Simulation summary

r2SCAN+U predicts that Na2FeF6 [#139] has a minimum iron–fluorine bond distance d_min of 1.75 angstrom and a minimum sodium–fluorine bond distance d_min of 2.66 angstrom.